Simulation summary

Formula	System	Functional	Remark	Result
(202̄3) twin boundary of TaN with the WC structure	-	LAK + Landauer transport	the same calculation in r2SCAN missed its lab check on pure metals' clean boundaries; a lower structure may exist; sensitive to the cell, as the crystal has few channels	resistance–area product (RA) 86.6 fΩ m²; ⟨R⟩, average electron reflection probability 66.3 %; G/A (Landauer) 0.007653 ×10¹⁵ S/m²
decomposition of adsorbed Si(CH3)2 to adsorbed SiCH3 and adsorbed CH3 on the Mo(110) surface	-	RPBE//rev-vdW-DF2	not checked against measurements	energy of reaction with all species adsorbed separately -0.81 eV
freestanding (111)-oriented HfO₂ thin film 2 cation layers thick, cut from the ferroelectric orthorhombic Pca2_1 phase	polar c axis, in-plane lattice parameters relaxed, as-cut surface areas, clean surfaces, faces labeled by the as-cut polarization	r2SCAN+rVV10	not checked against measurements; the film left that phase as it relaxed, and what it became depends on the search	lower principal in-plane strain from the bulk's lattice (positive if tensile) -8.86 %; higher principal in-plane strain from the bulk's lattice (positive if tensile) -6.34 %; energy gained by relaxing the in-plane lattice 305.7 meV per cation
the reaction CH3NCCH2* → CH3N* + CH2C* on Al/Sc-terminated Al3Sc(111)	-	harmonic transition-state theory on optB88-vdW//rev-vdW-DF2	the same calculation in rev-vdW-DF2 missed its lab check on barriers	lg(k_fwd/s⁻¹) at 200 °C 3.8; lg(k_fwd/s⁻¹) at 300 °C 5.5; lg(k_fwd/s⁻¹) at 400 °C 6.7; log10(k_rev/s⁻¹) at 300 °C, per site at unit coverages -0.9; log10 of the reactive sticking probability at 300 °C 0.0
tetragonal P42/nmc Hf₀.₅Zr₀.₅O₂ with La substituting 6.25% of the cation sites and charge-compensating vacancies on 1.56% of the O sites	εxx = εyy = -1% referred to the polar phase's (001) plane, this phase's own lowest-energy orientation, one SQS realization, Hf₁₅Zr₁₅La₂O₆₃	HSE06 on r2SCAN+rVV10 geometries	the same calculation in r2SCAN+rVV10 missed its lab check	ΔE relative to the polar Pca2_1 film 20.8 meV per formula unit
the gas-phase dissociative ionization e⁻ + AlH(tBu) → Al(tBu)⁺ + H + 2 e⁻	-	PBE0-D3(BJ)//ωB97X-D3(BJ)	not checked against measurements	0 K thermochemical limit for the reaction 8.86 eV
amorphous InGaZnO₄ with a low mass density of 5.53 g cm⁻³	Zn atom (bonded to 4 O; 3.31 Å from the defect) at an O vacancy holding one H (charge +1; as H on metal; the missing O was bonded to 3 In and 1 Ga; nearest metals Ga at 1.9 Å, In at 2.2 Å, In at 2.4 Å, In at 2.6 Å and Zn at 3.3 Å)	r2SCAN	not checked against measurements; a learned potential made the glass; includes a lasting rearrangement of the glass; without the cell's charged background, about 0.2 eV higher per unit of positive charge; with the core hole its sign may differ	initial-state Zn 1s core-level binding energy shift relative to the Zn average in the defect-free film -0.07 eV; initial-state ΔBE(Zn 1s) vs. the same atom without the defect -0.02 eV
wurtzite CoO(0001) with 5.7 bridging OH per nm² (a model of native cobalt oxide)	reaction O-H* + Mo(NMe2)4 → O-Mo(NMe2)3* + HNMe2 (Mo(NMe2)4 = tetrakis(dimethylamido)molybdenum), at a gas pressure of 10 Pa, in a 1.40 nm² simulation cell	transition-state theory on r2SCAN+rVV10	this method missed its lab check on sticking probabilities; a spin crossing wasn't calculated; an electron probably moves on adsorption; includes a rearrangement of the surface	Arrhenius parameter Ea for the rate constant from the adsorbed state at 250 °C 0.24 eV; log10(ν / s⁻¹) of the reaction out of the adsorbed state at 250 °C 12.6; log10 k_fwd (k_fwd in s⁻¹, adsorbed reactant) at 250 °C 10.3
CH₃CHCHN(CH₃)CH₃* on Al-terminated θ-CuAl₂(001)	-	detailed balance with unit sticking on rev-vdW-DF2	this method missed its lab check on binding energies	base-10 logarithm of the desorption rate constant in s⁻¹ at 200 °C 3.2; base-10 logarithm of the desorption rate constant in s⁻¹ at 300 °C 6.0; base-10 logarithm of the desorption rate constant in s⁻¹ at 400 °C 8.0
organosilicate glass (SiCOH) with CH3/Si = 1 (Si₂₂C₂₂O₃₃H₆₆ model)	reaction Si-CH3 + HF → Si-F + CH4 of one molecule with one Si-CH3 bond, at one 1.86 Å Si–C linkage selected for a low-energy saddle point, target Si bonded to 2 O and 2 C, leaving C to 3 H and 1 Si, with Si–C–X angles of 110°, 111° and 112°	r2SCAN+rVV10	this method missed its lab check on reaction energies; the glass is a bond-switching model	Gibbs free energy of reaction at 25 °C with the byproduct released to the gas phase and each gas at 1 bar -1.64 eV; Gibbs free energy of reaction at 400 °C with the byproduct released to the gas phase and each gas at 1 bar -1.61 eV; Gibbs free energy of reaction at 900 °C with the byproduct released to the gas phase and each gas at 1 bar -1.54 eV
gas-phase reaction SiCl3OCH(CH2N(CH3)2)(CH3) → CH3N(CH3)CH2CHCH2 + SiCl3OH	-	PBE0-D3(BJ)	-	magnitude of the imaginary vibrational wavenumber at the saddle point 1265 1/cm; carbon-hydrogen distance in the activated complex (bond being broken) 1.248 Å; carbon-oxygen distance in the activated complex (bond being broken) 2.184 Å; forming O-H bond distance at the TS 1.463 Å
extra La atom in amorphous SiOₓ with x = 1.5	charge state q = +3, lowest-energy site per supercell, averaged over supercells	r2SCAN	the glass is a bond-switching model	total magnetic moment 0 μB